DFT results

IrRhNi2 (I-4m2, tetragonal), palladium incorporated on the rhodium sublattice (Pd_Rh), 1 in 9 by BEEF-vdW -> D(E) averaged from about 0.4 eV below to about 0.4 eV above EF 1.417 states/eV per atom
Nb2Ru3Ni3Al4 (P1, triclinic) by DFT-r2SCAN -> D(E) averaged from about 0.4 eV below to about 0.4 eV above EF 0.510 states/eV per atom
BaRhIrSn2 (P4/nmm, tetragonal), neutral tin antisite on the rhodium site (Sn_Rh), 30-atom cell by HISS -> D(E) averaged from about 0.4 eV below to about 0.4 eV above EF 0.468 states/eV per atom
L12 MnPt3 by DFT-r2SCAN -> D(E) averaged from about 0.4 eV below to about 0.4 eV above EF 0.661 states/eV per atom, spin polarization ratio near the Fermi energy 13.95 %, max. atomic spin moment ms 3.982 Bohr magnetons; vs measured: ordered moment = 3.6 μB (Cu3Au type, for Mn, 77 K, neutron diffraction and magnetization)
B20 PtAl (P213) by MS1 -> D(E) averaged from about 0.4 eV below to about 0.4 eV above EF 0.225 states/eV per atom
Nb3CN2 (P-6m2, hexagonal), fluorine incorporated on the nitrogen sublattice (F_N) (site 2 of 3), 1 in 16 by DFT-HSE06 -> D(E) averaged from about 0.4 eV below to about 0.4 eV above EF 0.257 states/eV per atom
Ti4Al (C2/c, monoclinic), tin incorporated on the aluminum sublattice (Sn_Al), 1 in 6 by mBEEF (remark: doubtful: the average over energy may be far from the value at the Fermi level itself, and can even change the other way) -> D(E) averaged from about 0.4 eV below to about 0.4 eV above EF 1.210 states/eV per atom
ZrTiVN4 (Cmc2_1, orthorhombic) by r2SCAN+D3(BJ) -> D(E) averaged from about 0.4 eV below to about 0.4 eV above EF 0.293 states/eV per atom
Hf3Rh2NiGa2Al (Cm, monoclinic), neutral hafnium-site vacancy (V_Hf) (site 2 of 2), 27-atom cell by r2SCAN+SOC -> D(E) averaged from about 0.4 eV below to about 0.4 eV above EF 0.548 states/eV per atom
NbTi2SiC4 (P3m1) by DFT-HSE06 -> D(E) averaged from about 0.4 eV below to about 0.4 eV above EF 0.291 states/eV per atom
Sc3Si2 (P4/mbm), Ni substituting for Si, 1 in 12 by HISS -> D(E) averaged from about 0.4 eV below to about 0.4 eV above EF 0.522 states/eV per atom
MnAu4Al2 (I4/mmm, tetragonal), magnesium incorporated on the manganese sublattice (Mg_Mn), 1 in 4 by WC -> D(E) averaged from about 0.4 eV below to about 0.4 eV above EF 0.383 states/eV per atom, spin polarization ratio near the Fermi energy -6.19 %, net spin magnetic moment per cell 3.825 Bohr magnetons, max. atomic spin moment ms 3.644 Bohr magnetons
FeCoPtNi (I-4m2, tetragonal), neutral nickel antisite on the platinum site (Ni_Pt), 32-atom cell by DFT-PBEsol -> D(E) averaged from about 0.4 eV below to about 0.4 eV above EF 0.993 states/eV per atom, spin polarization ratio near the Fermi energy -46.22 %, net spin magnetic moment per cell 44.13 Bohr magnetons, max. atomic spin moment ms 2.874 Bohr magnetons
Ti3In (Pm-3n) by rev-vdW-DF2 -> D(E) averaged from about 0.4 eV below to about 0.4 eV above EF 1.436 states/eV per atom
ordered Hf0.2Zr0.6Ti0.2N (I4mm, tetragonal), oxygen incorporated on the nitrogen sublattice (O_N) (next to 4 Hf and 2 Zr), 1 in 25 by DFT-HSE06 -> D(E) averaged from about 0.4 eV below to about 0.4 eV above EF 0.303 states/eV per atom
CrCuAl (P4/nmm, tetragonal) by WC -> D(E) averaged from about 0.4 eV below to about 0.4 eV above EF 0.470 states/eV per atom
RhPdBi4 (P4/mmm, tetragonal) by DFT-PBEsol -> D(E) averaged from about 0.4 eV below to about 0.4 eV above EF 0.512 states/eV per atom, G_Hill 27.19 GPa, Young's modulus E in the Hill approximation 74.24 GPa, c11 127.0 GPa, c12 84.36 GPa, c13 64.68 GPa
TaMo (P4mm, tetragonal), neutral nitrogen in an interstitial position (N_i), 24-atom cell by DFT-HSE06 -> D(E) averaged from about 0.4 eV below to about 0.4 eV above EF 0.443 states/eV per atom
HfTaC2 (P3m1, trigonal), zirconium incorporated on the hafnium sublattice (Zr_Hf) (site 1 of 3), 1 in 9 by DFT-PBEsol -> D(E) averaged from about 0.4 eV below to about 0.4 eV above EF 0.252 states/eV per atom
KAg2 (P6_3/mmc, hexagonal) by DFT-PBEsol -> D(E) averaged from about 0.4 eV below to about 0.4 eV above EF 0.264 states/eV per atom
rhombohedral molybdenum diboride, lead incorporated on the molybdenum sublattice (Pb_Mo), 1 in 8 by DFT (LDA) -> D(E) averaged from about 0.4 eV below to about 0.4 eV above EF 0.303 states/eV per atom
Ca3InO (Pm-3m, cubic), neutral indium-site vacancy (V_In), 35-atom cell by DFT-HSE06 -> D(E) averaged from about 0.4 eV below to about 0.4 eV above EF 0.366 states/eV per atom
Hf3Co4Ge2Si2 (C2/m) by r2SCAN+SOC -> D(E) averaged from about 0.4 eV below to about 0.4 eV above EF 0.592 states/eV per atom
RhNi4Cu15 (P4/mmm, tetragonal) by DFT-PBEsol -> D(E) averaged from about 0.4 eV below to about 0.4 eV above EF 0.752 states/eV per atom, G_Hill 57.96 GPa, Young's modulus E in the Hill approximation 157.5 GPa, c11 221.0 GPa, c12 172.0 GPa, c13 166.9 GPa